HSE06-D3(BJ)//r2SCAN+rVV10 predicts that the reaction O-Hf(NEtMe)3* + tBuOH → O-Hf(NEtMe)2(OtBu)* + HNEtMe (co-reactant's ligand exchange; following O-H* + Hf(NEtMe)4 → O-Hf(NEtMe)3* + HNEtMe; the grafted Hf is bonded to one O and one OH of the surface) on OH-terminated α-cristobalite SiO2(101), 4.9 single SiOH/nm² (surface supercell of 1.63 nm²) (remark: r2SCAN+rVV10 missed its lab check on barriers; a higher saddle may lie on the way; a lower path may exist) has an activation barrier relative to the adsorbed state of 0.76 eV, a transition state energy with respect to the isolated reactants of -0.19 eV, a reverse barrier from the adsorbed products of 1.11 eV and an overall reaction barrier, maximum energy rise from any state to a subsequent state, including product desorption of 0.76 eV.

one-shot HSE06 on r2SCAN+rVV10 orbitals and geometries gives a free-standing (001) slab of monoclinic (P21/c) ZrO2 with 6 cation layers (NH substituted for O on both faces, 2 per face per 27 Å² cell) (remark: this method missed its lab check; sensitive to the arrangement of H; the k-mesh can miss a band edge) an IP (bulk VBM, average of both sides) of 6.63 eV.